First-principles data

* SrMgTaPt2 (space group I-4m2, tetragonal): MACE-MPA-0 (machine-learned potential) (remark: without LO-TO splitting) highest Γ-point phonon frequency 284 cm-1
* Cs2AuAs (space group Cmcm, orthorhombic), +0.75% biaxial strain in the (001) plane: PBEsol (remark: doubtful) static dielectric constant κ 14.1
* Zr2AuGa (space group Cmmm): HSE06 (remark: without LO-TO splitting) highest Γ-point phonon frequency 233 cm-1
* Cd3SeTe2 (space group I-4m2, tetragonal): PBEsol ρ 5.780 g/cm^3, mean NN distance 2.734 Å, lattice parameter a 4.508 Å, c lattice constant 18.99 Å, mean Cd-site bond distance (CN = 4) 2.755 Å
* Sr2Al3Ge (space group R-3m), on the lattice of Sr2Al3Sn: OFR2 calculated band gap E_g 0.00 eV
* HfZrGe2O8 (space group I-4m2, tetragonal): r²SCAN+D3(BJ) electron effective mass m* 0.53 m_0
* delta-AuSn (space group P63/mmc), +0.5% uniaxial strain along [11-20]: PBEsol (remark: doubtful: the k-mesh, or the interpolation on it, may be too coarse) electrical resistivity at 300 K 10.8 micro-ohm cm; vs measured: unstrained AuSn (P63/mmc): resistivity = 11.1 μΩ cm (298 K)
* Ba2BO3Cl (space group P-3m1): HSE06 formation energy -2.90 eV atom⁻¹
* 2Ha-TaSe2, +0.8% uniaxial strain along [1-100]: HSE06+D3(BJ) (remark: without LO-TO splitting) highest Γ-point phonon frequency 284 cm-1
* Ba2Li3Ge (space group R-3m, rhombohedral), on the lattice of Ba2Mg3Ge: PBEsol mean NN distance 3.255 Å, mean Li-site bond distance (CN = 6) 3.104 Å
* baddeleyite-type TiO2: r²SCAN+D3(BJ) static dielectric constant κ 26.3; vs measured: TiO2 (rutile, P42/mnm): static permittivity = 85 (ceramic)
* CoI3 (space group R-3, rhombohedral), at 6 GPa: vdW-DF-cx lowest zone-centre optic mode frequency (negative when imaginary) 76.97 cm-1
* Ir2ZnGe (space group P4/mmm, tetragonal): r²SCAN+SOC formation energy -0.15 eV atom⁻¹
* HfPt2 (space group Cmcm, orthorhombic): r2SCAN λ_e-ph 0.574, electronic mean free path ℓ at 300 K 5.230 nm
* LiCd2InTe2Se2 (space group Fmm2, orthorhombic): PET-MAD-S 1.6+D3(BJ) (machine-learned potential) v_t (polycrystal) 1.652 km/s, Debye temperature Θ_D from the average sound velocity 177.4 K
* Mg2BeHgZn2Te6 (space group C2, monoclinic), +6.75% shear strain between [100] and [010]: PBEsol (remark: without LO-TO splitting) highest Γ-point phonon frequency 447 cm-1
* EuPdZnAl2 (space group Fmm2, orthorhombic): PBEsol atomic volume 19.1 Å^3/atom
* Cd3HgTe4 (space group R3m, rhombohedral): r²SCAN+rVV10 (remark: doubtful: it includes the strain energy of another functional's geometry) formation energy -0.42 eV atom⁻¹
* Pb6HgSe7 (space group I4/mmm): PBEsol formation energy -0.46 eV atom⁻¹
* Ga2Al2N3Sb (space group Cm, monoclinic): PBEsol compression modulus 80 GPa
* Cd2SnSiN4 (space group I-4): r2SCAN formation energy -0.29 eV atom⁻¹
* Sr5SSe4 (space group I4/mmm), at 4 GPa: WC calculated minimum vertical band gap 2.016 eV
* Y2ScN2 (space group Cm, monoclinic): r2SCAN DOS within ~0.4 eV of E_F 0.369 states/eV per atom, maximum phonon frequency at Γ (simulation cell) 532.9 cm-1, mixing enthalpy with respect to P-3m1 Sc3N2 and P-3m1 Y3N2 57.14 meV per atom
* Mg2AuAg (space group Fm-3m, cubic): PET-OMAD-S (machine-learned potential) atomic volume 17.4 Å^3/atom